* Ti2NbAl3 (#164): HSE06 (remark: doubtful: it includes the strain energy of another functional's geometry) enthalpy of formation -0.32 eV per atom
* Y3BiO3 (P-1), Se substituting for O (site 3 of 3), 1 in 12: r²SCAN substitution energy E_sub 3.52 eV
* C15 NbCr2 (Fd-3m), Ni substituting for Nb, 1 in 8: r²SCAN+SOC density of states N(E) averaged over approximately EF ± 0.4 eV 0.941 states/eV per atom
* PdZrWSe6, two-dimensional (2D) nanosheet: HSE03+SOC density of states N(E) averaged over approximately EF ± 0.4 eV 0.198 states/eV per atom
* SrAl2O4 (Ama2), N substituting for O (site 1 of 3), 3.12% N: PBEsol total spin moment ms of the cell 1 Bohr magnetons, largest on-site spin moment 0.558 Bohr magnetons
* Mg3Y3CuGe2 (#189), (10-10) face, d_slab = 18.6 Å: WC density of states N(E) averaged over approximately EF ± 0.2 eV 0.402 states/eV per atom
* InGaTe (#156), (11-20) face, d_slab = 8.3 Å: TM (remark: doubtful: it includes the strain energy of another functional's geometry) surface energy 0.43 J m-2
* In2AlAs3 (#1): PBEsol theoretical largest eigenvalue gap in the neighborhood of the Fermi level 0.229 eV, theoretical energy separation between the highest filled and lowest empty states 0.229 eV
* RhSn (P-3m1), Cu substituting for Rh, 1 in 18: MS-B86bl density of states N(E) averaged over approximately EF ± 0.4 eV 0.409 states/eV per atom
* Mg8SbAs3N2 (#38): HSE06 density of states N(E) averaged over approximately EF ± 0.4 eV 0.358 states/eV per atom
* Ni8SnAs2 (P-1), (001) surface, 12.0 Å film: HSE12s (remark: doubtful: it includes the strain energy of another functional's geometry) surface energy 1.67 J m-2
* Fe2Co3Pd3 (P3m1), Li substituting for Pd (next to 6 Co and 6 Pd), 8.33% Li: PBEsol density of states N(E) averaged over approximately EF ± 0.4 eV 1.075 states/eV per atom, spin polarization near the Fermi level -50.84 %, total spin moment ms of the cell 45.24 Bohr magnetons, largest on-site spin moment 2.773 Bohr magnetons
* SnSiO3 (#148), neutral interstitial O (O_i), 30 atoms per supercell, pure elements as reference: MACE-MPA-0 (machine-learned potential) formation energy -0.89 eV
* ScCrAs2 (#166), (11-20) face, d_slab = 3.8 Å: r²SCAN net magnetic moment μ 0.75 μB/atom
* Pt5Au4 (#139): r²SCAN density of states N(E) averaged over approximately EF ± 0.4 eV 0.920 states/eV per atom
* BaNiO2, thin film exposing the (100) face, ~14 Å thick: HISS theoretical direct gap Eg,dir 2.118 eV
* MgSc3In (#63), (001) face, d_slab = 9.3 Å: r²SCAN surface energy 1.18 J m-2
* CaYCu2Ga4 (#38), (110) face, d_slab = 8.9 Å: HSE06 (remark: doubtful: it includes the strain energy of another functional's geometry) surface energy 1.26 J m-2
* Mn3CuO4 (#69): WC net magnetic moment μ 1.31 μB/atom
* NaHgSe (#12), (010) face, d_slab = 10.7 Å: HSE06 theoretical direct gap Eg,dir 2.548 eV
* Y6Au5Sn (#65), (010) face, d_slab = 7.6 Å: HISS E_vac − EF 3.40 eV
* KNdS2 (#166): HISS largest on-site spin moment 2.973 Bohr magnetons
* W2Ir3RhAl2 (#107): LDA enthalpy of formation -0.64 eV per atom
* BaSr2SnO (#123): r²SCAN Hill shear modulus 34.46 GPa, VRH Young's modulus 82.60 GPa, mixing enthalpy with respect to Pm-3m Ba3SnO and Pm-3m Sr3SnO 26.30 meV per atom, Poisson's ratio (Hill) 0.198, longitudinal sound speed in the polycrystalline material 4.245 km s⁻¹, polycrystalline shear wave velocity 2.604 km s⁻¹